First-principles data

| Formula | Symmetry | System | Method | Remark | Result |
|---|---|---|---|---|---|
| Ga8SeS7 | Cm | - | PET-OMat-S+D3(BJ) (machine-learned potential) | - | cell volume per atom 21.9 A^3/atom |
| FeCoPd2 | I4/mmm | (100) surface, 7.5 Å film | DFT-LDA | - | DOS within ~0.2 eV of EF 1.032 states/eV per atom; DOS spin polarization near EF -69.42 %; largest atomic spin magnetic moment 3.130 μ_B |
| HfTiNi2 | P21/m | (100) surface, 4.7 Å film | HSE | doubtful | DOS within ~0.2 eV of EF 0.513 states/eV per atom |
| MgZn3Se2Te2 | Pmm2, orthorhombic | - | HSE | - | cell volume per atom 26.9 A^3/atom |
| VPd5(100) surface | Cmmm, orthorhombic | film 5.8 angstroms in thickness | r²SCAN | - | magnetic moment per atom 0.28 μ_B/atom |
| PbN3Br(010) surface | Pnma, orthorhombic | film 6.3 angstroms in thickness | r²SCAN+rVV10 | - | electron affinity 3.56 eV |
| BaCoTaO5 | C2/c, monoclinic | neutral H_i, cell size N_atoms = 32 | HSE | - | maximum host-atom displacement 0.234 angstrom |
| hcp Sn | P63/mmc | (11-20) surface, 6.7 Å film | HSE | doubtful | DOS within ~0.2 eV of EF 0.299 states/eV per atom |
| ZrPdAg | I4mm | - | r²SCAN+SOC | doubtful: it includes the strain energy of another functional's geometry | heat of formation -0.48 eV atom⁻¹ |
| Pd4NiAlP | P4/mmm, tetragonal | Cu_Pd, 1/16 substitution | HSE | - | DOS within ~0.4 eV of EF 0.180 states/eV per atom |
| ZrSHCl | R3m, rhombohedral | neutral v_Cl, cell size N_atoms = 28 | DD-RSH-CAM | doubtful | computed widest DOS gap near the Fermi level EF 1.131 eV |
| HfPdGe | P63mc, hexagonal | Sn_Ge, 1/12 substitution | GGA-PBEsol | - | DOS within ~0.4 eV of EF 0.266 states/eV per atom |
| Mg8Ag2In | Imm2 | - | r²SCAN+D3(BJ) | - | DOS within ~0.4 eV of EF 0.305 states/eV per atom |
| MnFe3CoNi(110) surface | P4mm, tetragonal | film 3.5 angstroms in thickness | r²SCAN | - | E_vac − EF 4.54 eV |
| SrRhO6I | P312, trigonal | - | GGA-PBEsol | without LO-TO splitting | highest Γ-point phonon frequency 654 cm^-1 |
| La4Hf2TiO12 | R-3 | - | r²SCAN | - | hole effective mass (harmonic mean over directions) 1.197 m_e; ΔE_mix vs. R-3 La4Ti3O12 and R-3 La4Hf3O12 11.83 meV per atom |
| CaCu2Ge | P63/mmc | (10-10) surface, 7.1 Å film | HSE | doubtful: it includes the strain energy of another functional's geometry | E_surf 1.10 J/m2 |
| Sr2Pd2In3 | C2/m | - | r²SCAN+D3(BJ)-ATM | - | computed bandgap energy 0.00 eV |
| Zr3Co2Cu3 | P31m, trigonal | neutral C_i, 24 atoms per supercell, pure elements as reference | GGA-PBEsol | - | formation energy 0.30 eV |
| Ni5SiSe2 | I4/mmm, tetragonal | sheet, N = 2 layers | r²SCAN | - | E_vac − EF 4.75 eV |
| ZrCu2In | Fm-3m | (110) surface, 4.5 Å film | r²SCAN | - | mean nearest-neighbour distance 2.734 angstrom; slab thickness d between the centres of the outermost atoms 2.758 angstrom; minimum interatomic distance 2.672 angstrom |
| Ti4SiC2As | P-6m2 | neutral Si interstitial, 32-atom cell | mBEEF | - | DOS within ~0.4 eV of EF 0.442 states/eV per atom |
| C40 titanium disilicide | - | - | WC | - | DOS within ~0.2 eV of EF 0.427 states/eV per atom |
| Ti2Rh6B | Fm-3m | (111) surface, 4.5 Å film | HSE | doubtful: it includes the strain energy of another functional's geometry | E_surf 2.39 J/m2 |
| HfAuN(100) surface | I4/mmm, tetragonal | film 3.9 angstroms in thickness | HSE | doubtful: this k-mesh is coarse for a metal | electron affinity 3.82 eV |
| Cs2TlTiCl6 | R-3 | Te substituting for Cl, 1 in 18 | HSE | - | computed occupied-unoccupied gap 2.238 eV; total magnetization of the cell 2 μ_B; largest atomic spin magnetic moment 0.878 μ_B |
| TaTi2Si3 | P2/m | - | r²SCAN+SOC | - | heat of formation -0.43 eV atom⁻¹ |
| IrNi5Zn4 | P4/mmm | - | PET-OMat-S (machine-learned potential) | - | arithmetic mean of the Voigt and Reuss shear moduli 73.13 GPa; Hill Young's modulus EH 191.2 GPa; C11 261.4 GPa; C12 101.6 GPa; C13 142.5 GPa; C33 194.2 GPa |
| Ni2Al9 | P21/c, monoclinic | neutral Al_Ni, 44-atom cell, Al-rich growth conditions | r²SCAN | - | formation energy 1.37 eV |
| scandium aluminate perovskite | Pnma, orthorhombic | Mo_Al, 1/8 substitution | r²SCAN+rVV10 | doubtful | computed widest DOS gap near the Fermi level EF 2.438 eV |
| Sc4BiSb2 | I-42d, tetragonal | - | r²SCAN+SOC | - | DOS within ~0.4 eV of EF 0.962 states/eV per atom |
| Lu8O8H3F5 | R3m, rhombohedral | - | HSE | - | heat of formation -3.35 eV atom⁻¹ |